Computed values

formula, case, functional, shortest center-to-ligand Mg-N distance [Å], longest center-to-ligand Mg–N distance [Å], N–Mg–N angle [degrees]
gaseous Mg(NHMe)(NEtMe)⁻, "doublet, anion of: (ethylmethylamido)(methylamido)magnesium", ωB97X-D3(BJ), 1.967, 1.987, 125